Calculations on the neutral Ag vacancy (VAg) (site 2 of 4) in tetragonal Ag9In2Bi [P4/mmm] (pure-element reservoirs, 24-atom supercell) with HSE06 hybrid DFT (remark: doubtful: it includes the strain energy of another functional's geometry) yield a formation energy of 0.69 eV.

With DFT-LDA, we obtain for a neutral P-on-In antisite (site 1 of 3) in InAlP2 [Cm] (36-atom cell, from the pure elements) (remark: doubtful: it includes the strain energy of another functional's geometry) a formation energy of 2.09 eV.

Calculations on a neutral Te-on-Cd antisite (next to 2 Se and 2 Te) in Cd2Hg2SeTe3 [Amm2] (32-atom cell, from the pure elements) with DFT (PBEsol) yield a formation energy of 2.45 eV.

Calculations on the neutral Pt vacancy (VPt) (site 2 of 2) in orthorhombic Ru5Pt3 [Cmm2] (Ru-rich environment, 32 atoms per supercell) with r2SCAN meta-GGA yield a formation energy of 1.71 eV.

With r2SCAN+SOC, we obtain for a neutral H interstitial defect (H_i) in tetragonal LaRhAl5 [P4/mmm] (pure-element reservoirs, 28-atom supercell) (remark: doubtful: it includes the strain energy of another functional's geometry) a formation energy of 0.08 eV.

With HSE06 hybrid DFT, we obtain for a neutral Pb vacancy in K4PbF6 [R-3c] (44-atom cell, from the pure elements) (remark: doubtful: it includes the strain energy of another functional's geometry) a formation energy of 3.45 eV.

With PET-OMat-S (machine-learned potential), we obtain for a neutral Zn-on-Se antisite (ZnSe) (next to 4 Zn) in tetragonal Hg2Zn2Se3Te [P-4m2] (pure-element reservoirs, 32-atom supercell) a formation energy of 3.29 eV.

Calculations on a neutral Au-on-Mg antisite (AuMg) in hexagonal Ca3Mg2Au3 [P63/mcm] (pure-element reservoirs, 32-atom supercell) with r2SCAN meta-GGA yield a formation energy of -0.28 eV.

Calculations on the neutral Sr vacancy (VSr) in monoclinic SrAu6Ga2 [C2/m] (pure-element reservoirs, 36-atom supercell) with DFT (PBEsol) yield a formation energy of 3.70 eV.

Calculations on a neutral F interstitial in Sr2AgAuO4 [C2/m] (24-atom cell, from the pure elements) with r2SCAN+D3(BJ) (remark: doubtful: it includes the strain energy of another functional's geometry) yield a formation energy of -1.46 eV.

With HSE06 hybrid DFT, we obtain for the neutral Mo vacancy (VMo) (site 3 of 3) in monoclinic Nb6Mo5Al [C2/m] (pure-element reservoirs, 24-atom supercell) (remark: doubtful: it includes the strain energy of another functional's geometry) a formation energy of 3.09 eV.

Calculations on a neutral Nb-on-Co antisite in TiNbMoCo [F-43m] (32-atom cell, from the pure elements) with PET-OMat-S (machine-learned potential) yield a formation energy of 0.91 eV.

Calculations on a neutral Te vacancy (next to 1 Ga and 5 In) in In2GaTe2Se [I4mm] (30-atom cell, from the pure elements) with HSE06 hybrid DFT (remark: doubtful: it includes the strain energy of another functional's geometry) yield a formation energy of 0.88 eV.

With vdW-DF-cx, we obtain for a neutral Al-on-Y antisite in YSc2Al [P4/mmm] (32-atom cell, from the pure elements) (remark: doubtful: it includes the strain energy of another functional's geometry) a formation energy of 0.06 eV.

Calculations on a neutral B interstitial defect (B_i) in tetragonal UCu4Al8 [I4/mmm] (pure-element reservoirs, 26-atom supercell) with HSE06 hybrid DFT (remark: doubtful: it includes the strain energy of another functional's geometry) yield a formation energy of 1.19 eV.

With N12, we obtain for the neutral In vacancy (VIn) (site 1 of 2) in rhombohedral RbScIn2Cl6 [R3] (pure-element reservoirs, 30-atom supercell) (remark: doubtful: it includes the strain energy of another functional's geometry) a formation energy of 0.67 eV.

With PET-OMat-S (machine-learned potential), we obtain for the neutral C vacancy (Vac_C) (next to 6 V) in rhombohedral VTiCN [R3m] (pure-element reservoirs, 32-atom supercell) a formation energy of -0.37 eV.

With r2SCAN+SOC, we obtain for a neutral Sr vacancy (4-fold site) in Sr5Cu3 [Fmmm] (32-atom cell, Cu-rich) (remark: doubtful: it includes the strain energy of another functional's geometry) a formation energy of 0.44 eV.

Calculations on a neutral In-on-Tl antisite (site 2 of 2) in Tl3In2I5 [C2/m] (30-atom cell, from the pure elements) with optB88-vdW (remark: doubtful: it includes the strain energy of another functional's geometry) yield a formation energy of 0.29 eV.

Calculations on a neutral Ge vacancy in BaZn2GeSi [I4mm] (25-atom cell, from the pure elements) with TM (remark: doubtful: it includes the strain energy of another functional's geometry) yield a formation energy of 1.98 eV.

With r2SCAN meta-GGA, we obtain for neutral interstitial In (In_i) in triclinic In5GaSe3S3 [P1] (pure-element reservoirs, 36-atom supercell) (remark: doubtful: it includes the strain energy of another functional's geometry) a formation energy of 1.84 eV.

With r2SCAN+D4, we obtain for the neutral Zn vacancy (VZn) (next to 1 Al and 1 Zn) in triclinic Sr3Zn3Al [P-1] (pure-element reservoirs, 28-atom supercell) a formation energy of 0.80 eV.

Calculations on a neutral V vacancy (site 3 of 5) in V12Al3Ge [Pmmm] (32-atom cell, from the pure elements) with PET-OMAD-S (machine-learned potential) yield a formation energy of 2.16 eV.

Calculations on the neutral Te vacancy (VTe) (site 2 of 5) in trigonal Cd2Zn4SeTe5 [P3m1] (pure-element reservoirs, 36-atom supercell) with PET-OMat-S (machine-learned potential) yield a formation energy of 2.82 eV.

With DFT-LDA, we obtain for a neutral Tl-on-K antisite (TlK) in orthorhombic K2TlCl3 [Immm] (pure-element reservoirs, 30-atom supercell) (remark: doubtful: it includes the strain energy of another functional's geometry) a formation energy of 2.19 eV.

Calculations on a neutral H interstitial defect (H_i) in tetragonal MgZr2Al [I4/mmm] (pure-element reservoirs, 32-atom supercell) with r2SCAN meta-GGA yield a formation energy of -0.51 eV.

With PET-OMat-S (machine-learned potential), we obtain for the neutral Pt vacancy (VPt) in tetragonal Fe2PtPdNi4 [P4/mmm] (pure-element reservoirs, 32-atom supercell) a formation energy of 2.33 eV.

With AM05, we obtain for a neutral Nb vacancy in NbIrNi4 [F-43m] (24-atom cell, from the pure elements) (remark: doubtful: it includes the strain energy of another functional's geometry) a formation energy of 5.64 eV.

Calculations on the neutral C vacancy (VC) (site 1 of 2) in hexagonal Ti6TaSiC4 [P-6m2] (pure-element reservoirs, 48-atom supercell) with HSE06 hybrid DFT (remark: doubtful: it includes the strain energy of another functional's geometry) yield a formation energy of 2.55 eV.

With PET-MAD-S 1.6 (machine-learned potential), we obtain for the neutral Zr vacancy (VZr) (8-fold site) in hexagonal Zr5Sn3C [P63/mcm] (pure-element reservoirs, 36-atom supercell) a formation energy of 1.74 eV.

Calculations on the neutral Ag vacancy (VAg) (next to 3 Ag, 1 Se and 3 Te) in triclinic ordered Ag2Se0.25Te0.75 [P1] (pure-element reservoirs, 24-atom supercell) with HSE06 hybrid DFT (remark: doubtful: it includes the strain energy of another functional's geometry) yield a formation energy of 0.67 eV.

Calculations on the neutral Ni vacancy (VNi) in cubic MgHfNi4 [F-43m] (pure-element reservoirs, 24-atom supercell) with TPSS (remark: doubtful: it includes the strain energy of another functional's geometry) yield a formation energy of 2.12 eV.